We ran PBEsol on L12 Ni₃Co and found that its volume is 10.4 Å³/atom.

When GaNi₂Ge₂ [Pmmn, No. 59] is calculated with r2SCAN+rVV10, the volume is 13.8 Å³/atom.

When SrAl2Ge2O8 [P-3] is calculated with MACE-MPA-0 (machine-learned potential), the volume is 15.1 Å³/atom.

We ran r2SCAN+SOC on Sc₆TeS₄ [C2/m, No. 12] and found that its volume is 19.9 Å³/atom.

We ran HSE06 on KGeNO [Pca2₁, No. 29] and found that its volume is 15.2 Å³/atom.

When Cu₃Si (tricopper silicide) [P6₃/mmc, No. 194] is calculated with PBEsol, the volume is 11.6 Å³/atom.

We ran PBEsol on In₄AgLiSe₆I₂ [P1, No. 1] and found that its volume is 29.8 Å³/atom.

We ran HSE06 on Sc₄SbP₂S [Cmmm, No. 65] and found that its volume is 19.9 Å³/atom.

When ScYCSe [R3m, No. 160] is calculated with HSE06, the volume is 18.1 Å³/atom.

We ran PBEsol on ordered Li₃PTe₁.₅Se₂.₅ [P1, No. 1] and found that its volume is 24.6 Å³/atom.

We ran SevenNet-0 (machine-learned potential) on Li2InGaS4 [I-4] and found that its volume is 21.9 Å³/atom.

When ordered Hg₀.₇₅Zn₀.₂₅Te [Pc, No. 7] is calculated with Stillinger-Weber (force field), the volume is 32.3 Å³/atom.

We ran PBEsol on IrRhZnIn [P-43m] and found that its volume is 14.8 Å³/atom.

When CuAu₂ [Pnma, No. 62] is calculated with WC, the volume is 15.5 Å³/atom.

When Sr₆Te₃S₂Se [C2, No. 5] is calculated with r²SCAN, the volume is 33.2 Å³/atom.

We ran PBEsol on Ga₂Pt₃Ca [P6/mmm, No. 191] and found that its volume is 17.5 Å³/atom.

We ran PET-OMat-S (machine-learned potential) on AgTiZr [P4/nmm, No. 129] and found that its volume is 19.4 Å³/atom.

When InZnSiN₃ [Cc, No. 9] is calculated with LDA, the volume is 11.5 Å³/atom.

We ran PBEsol on Al₄Pt₂W [C2/m, No. 12] and found that its volume is 15.5 Å³/atom.

When ordered Ta₀.₅Nb₀.₅Zn [P4mm, No. 99] is calculated with HSE03, the volume is 17.0 Å³/atom.

When Pb₃Te₂Br₂ [P1̄, No. 2] is calculated with r²SCAN, the volume is 38.3 Å³/atom.

When ZnNiBa₂ [R3m, No. 160] is calculated with r2SCAN+rVV10, the volume is 34.8 Å³/atom.

We ran PBEsol on Zn5In2Te4Se4 [C2] and found that its volume is 27.3 Å³/atom.

When Zr₆CN₃ [C2, No. 5] is calculated with r²SCAN, the volume is 14.9 Å³/atom.